Compound & Space group & Case & Functional & Remark & Result \\
\hline
HfCs$_2$BrI$_5$ & I4mm & Rb replacing Cs, 1/8 substitution & GGA-PBEsol & - & ΔE$_{sub}$ 0.3 eV \\
RuFrF$_6$ & R-3m & (11-20) face, d$_{slab}$ = 4.1 Å & HSE & - & largest atomic spin magnetic moment 1.896 μ_B \\
PtSn$_2$S$_2$Se$_4$ & P3m1 & neutral S vacancy (next to 3 Sn), 36 atoms per supercell, pure elements as reference & SCAN+rVV10 & doubtful: it includes the strain energy of another functional's geometry & ΔE$_f$ 1.8 eV \\
Ba2NiSbO6 & Fm-3m & - & r²SCAN & - & Poisson's ratio ν$_H$ in the Hill approximation 0.248; longitudinal sound speed in the polycrystalline material 6.244 km/s; transverse elastic wave velocity in the polycrystal 3.615 km/s; Debye temperature from elastic constants 509.2 K \\